DFT results

HSE06 hybrid DFT gives CaNi$_2$O$_5$ in Pmmn, orthorhombic a maximum magnetic moment on an individual atom of 0.83 Bohr magnetons, a saturation magnetic polarisation J$_s$ of 0.00 T and an energy by which FM order is favored over the best competing order of -12 meV per magnetic atom. r2SCAN+U predicts that La$_4$O$_{12}$ReTi$_2$ in R$\bar{3}$, rhombohedral has a maximum magnetic moment on an individual atom of 1.33 Bohr magnetons, a saturation magnetic polarisation J$_s$ of 0.00 T and an energy by which FM order is favored over the best competing order of -24 meV per magnetic atom. r2SCAN meta-GGA predicts that MnO$_8$Tc$_3$ in C222, orthorhombic (remark: the magnetic order is undecided) has a maximum magnetic moment on an individual atom of 3.13 Bohr magnetons, a saturation magnetic polarisation J$_s$ of 0.49 T, a spin polarization ratio at the Fermi energy (absolute value) of 100 % and an energy by which FM order is favored over the best competing order of -63 meV per magnetic atom. HSE06 hybrid DFT predicts that O$_{12}$Ra$_3$SrV$_2$W$_2$ in R$\bar{3}$, rhombohedral has a maximum magnetic moment on an individual atom of 1.99 Bohr magnetons, a saturation magnetic polarisation J$_s$ of 0.00 T and an energy by which FM order is favored over the best competing order of -85 meV per magnetic atom. PBE0 gives FeGa$_3$O$_6$ in P$\bar{6}$m2, hexagonal a maximum magnetic moment on an individual atom of 3.74 Bohr magnetons and an energy by which FM order is favored over the best competing order of -292 meV per magnetic atom. r2SCAN meta-GGA gives CoCrIrPdPtZn$_3$ in P4mm, tetragonal a maximum magnetic moment on an individual atom of 1.84 Bohr magnetons, a saturation magnetic polarisation J$_s$ of 0.36 T, a spin polarization ratio at the Fermi energy (absolute value) of 8 % and an energy by which FM order is favored over the best competing order of 4 meV per magnetic atom. r2SCAN meta-GGA gives CuHf$_2$O$_5$ in Pnma, orthorhombic a maximum magnetic moment on an individual atom of 0.68 Bohr magnetons, a saturation magnetic polarisation J$_s$ of 0.00 T and an energy by which FM order is favored over the best competing order of -4 meV per magnetic atom. r2SCAN+U gives CrO$_8$V$_3$ in C2, monoclinic a maximum magnetic moment on an individual atom of 2.36 Bohr magnetons, a saturation magnetic polarisation J$_s$ of 0.48 T and an energy by which FM order is favored over the best competing order of 10 meV per magnetic atom. r2SCAN meta-GGA predicts that CaMgCoSnS4 in P21/m has a maximum magnetic moment on an individual atom of 2.32 Bohr magnetons, a saturation magnetic polarisation J$_s$ of 0.00 T and an energy by which FM order is favored over the best competing order of -53 meV per magnetic atom. r2SCAN meta-GGA gives BaHfSnTe5 in I4/mmm (remark: the magnetic order is undecided) a maximum magnetic moment on an individual atom of 0.16 Bohr magnetons, a saturation magnetic polarisation J$_s$ of 0.01 T, a spin polarization ratio at the Fermi energy (absolute value) of 33 % and an energy by which FM order is favored over the best competing order of 3 meV per magnetic atom. r2SCAN meta-GGA gives HfMn$_8$Ti$_2$Zn in Cm, monoclinic a maximum magnetic moment on an individual atom of 3.19 Bohr magnetons, a saturation magnetic polarisation J$_s$ of 0.00 T and a spin polarization ratio at the Fermi energy (absolute value) of 0.00 %. r2SCAN+U gives VO$_2$ (vanadium(IV) oxide) in F$\bar{4}$3m, cubic a maximum magnetic moment on an individual atom of 1.23 Bohr magnetons, a saturation magnetic polarisation J$_s$ of 0.17 T and an energy by which FM order is favored over the best competing order of 10 meV per magnetic atom. r2SCAN+U predicts that Ni2IrO5 in P21/c (remark: the magnetic order is undecided) has a maximum magnetic moment on an individual atom of 1.44 Bohr magnetons, a saturation magnetic polarisation J$_s$ of 0.24 T and a spin polarization ratio at the Fermi energy (absolute value) of 61 %. r2SCAN+U gives Cu2ZnMn(AsO4)2 in C2/m a maximum magnetic moment on an individual atom of 4.23 Bohr magnetons, a saturation magnetic polarisation J$_s$ of 0.00 T and an energy by which FM order is favored over the best competing order of -2.5 meV per magnetic atom. r2SCAN meta-GGA predicts that H$_2$Hf$_2$MnV$_3$ in C2/m, monoclinic has a maximum magnetic moment on an individual atom of 2.83 Bohr magnetons, a saturation magnetic polarisation J$_s$ of 0.01 T and a spin polarization ratio at the Fermi energy (absolute value) of 24 %. r2SCAN+rVV10 gives Mn$_3$P$_3$Sc in Cmc2$_1$, orthorhombic a maximum magnetic moment on an individual atom of 4.05 Bohr magnetons, a saturation magnetic polarisation J$_s$ of 0.46 T and a spin polarization ratio at the Fermi energy (absolute value) of 49 %. r2SCAN meta-GGA gives pyrochlore terbium ruthenate (remark: 4f moments left out; the magnetic order is undecided) a maximum magnetic moment on an individual atom of 1.18 Bohr magnetons and a saturation magnetic polarisation J$_s$ of 0.00 T. r2SCAN+rVV10 gives Co2Sc2Se5 in C2/m a maximum magnetic moment on an individual atom of 2.23 Bohr magnetons, a saturation magnetic polarisation J$_s$ of 0.00 T and an energy by which FM order is favored over the best competing order of -142 meV per magnetic atom. r2SCAN meta-GGA predicts that Ga$_2$MnSi$_3$ in Cmmm, orthorhombic has a maximum magnetic moment on an individual atom of 3.58 Bohr magnetons, a saturation magnetic polarisation J$_s$ of 0.02 T, a spin polarization ratio at the Fermi energy (absolute value) of 13 % and an energy by which FM order is favored over the best competing order of -26 meV per magnetic atom. r2SCAN+U gives Cu$_3$MnO$_4$ in C2/m, monoclinic (remark: the magnetic order is undecided) a maximum magnetic moment on an individual atom of 2.71 Bohr magnetons, a saturation magnetic polarisation J$_s$ of 0.00 T and an energy by which FM order is favored over the best competing order of -40 meV per magnetic atom. r2SCAN meta-GGA predicts that AgF$_6$Li$_2$ in P2$_1$/c, monoclinic (remark: the magnetic order is undecided) has a maximum magnetic moment on an individual atom of 0.40 Bohr magnetons, a saturation magnetic polarisation J$_s$ of 0.11 T and an energy by which FM order is favored over the best competing order of 0.0 meV per magnetic atom. r2SCAN+U predicts that SrMnZr2O6 in R3 has a maximum magnetic moment on an individual atom of 4.29 Bohr magnetons, a saturation magnetic polarisation J$_s$ of 0.00 T and an energy by which FM order is favored over the best competing order of -3 meV per magnetic atom. optB88-vdW predicts that BaTi2Te4 in P2/m (remark: the magnetic order is undecided) has a maximum magnetic moment on an individual atom of 0.81 Bohr magnetons, a saturation magnetic polarisation J$_s$ of 0.09 T, a spin polarization ratio at the Fermi energy (absolute value) of 60 % and an energy by which FM order is favored over the best competing order of 0.0 meV per magnetic atom. r2SCAN+U predicts that FeMoO3 in P-1 has a maximum magnetic moment on an individual atom of 3.38 Bohr magnetons, a saturation magnetic polarisation J$_s$ of 0.00 T and an energy by which FM order is favored over the best competing order of -71 meV per magnetic atom. r2SCAN+rVV10 gives Co$_2$RhSb$_3$ in Pmn2$_1$, orthorhombic (remark: the magnetic order is undecided) a maximum magnetic moment on an individual atom of 1.99 Bohr magnetons, a saturation magnetic polarisation J$_s$ of 0.30 T, a spin polarization ratio at the Fermi energy (absolute value) of 30 % and an energy by which FM order is favored over the best competing order of 0.0 meV per magnetic atom. r2SCAN meta-GGA predicts that CaGeMn$_3$ in Pm, monoclinic has a maximum magnetic moment on an individual atom of 3.98 Bohr magnetons, a saturation magnetic polarisation J$_s$ of 0.00 T, a spin polarization ratio at the Fermi energy (absolute value) of 0.00 % and an energy by which FM order is favored over the best competing order of -194 meV per magnetic atom. r2SCAN meta-GGA gives NbPdZn$_2$ in Fm$\bar{3}$m, cubic a maximum magnetic moment on an individual atom of 0.59 Bohr magnetons, a saturation magnetic polarisation J$_s$ of 0.00 T, a spin polarization ratio at the Fermi energy (absolute value) of 0.00 % and an energy by which FM order is favored over the best competing order of -6 meV per magnetic atom. r2SCAN meta-GGA predicts that HfMnSn$_2$ in Pnnm, orthorhombic has a maximum magnetic moment on an individual atom of 3.69 Bohr magnetons, a saturation magnetic polarisation J$_s$ of 0.50 T, a spin polarization ratio at the Fermi energy (absolute value) of 6 % and an energy by which FM order is favored over the best competing order of 12 meV per magnetic atom. r2SCAN+U gives In$_2$MoO$_5$ in C2/c, monoclinic a maximum magnetic moment on an individual atom of 1.12 Bohr magnetons, a saturation magnetic polarisation J$_s$ of 0.05 T and an energy by which FM order is favored over the best competing order of -5 meV per magnetic atom. r2SCAN+U+rVV10 predicts that NiO$_6$SnZr in P6$_3$22, hexagonal has a maximum magnetic moment on an individual atom of 1.46 Bohr magnetons and a saturation magnetic polarisation J$_s$ of 0.00 T. r2SCAN meta-GGA gives Ag$_2$O$_4$Zn$_3$ in P3m1, trigonal (remark: the magnetic order is undecided) a maximum magnetic moment on an individual atom of 0.32 Bohr magnetons, a saturation magnetic polarisation J$_s$ of 0.05 T, a spin polarization ratio at the Fermi energy (absolute value) of 63 % and an energy by which FM order is favored over the best competing order of 0.0 meV per magnetic atom. r2SCAN+rVV10 predicts that CoF$_4$Se$_2$Y$_2$ in R3m, rhombohedral has a maximum magnetic moment on an individual atom of 2.31 Bohr magnetons, a saturation magnetic polarisation J$_s$ of 0.00 T and an energy by which FM order is favored over the best competing order of -43 meV per magnetic atom.